DFT results

With r²SCAN with a full core hole, we obtain for an O atom (neighbours Ga at 1.88 Å (which has 4 O), Ga at 1.95 Å (5 O), Zn at 2.03 Å (4 O), In at 2.14 Å (5 O)) in amorphous InGaZnO4 (defect-free, quenched sample 8, 1 eV broadening, energy scale calibrated to ZnO's measured peak) (remark: such values missed their lab check; a learned potential made the glass) an oxygen K-edge XAS onset (0.25 Mb cross-section threshold) of 533.11 eV, a centroid energy of the O K-edge absorption spectrum between 528 and 548 eV of 538.83 eV, an E_peak (O K-edge XAS, peak 1 of 2) of 535.7 eV and an E_peak (O K-edge XAS, 2nd of 2 peaks) of 541.8 eV.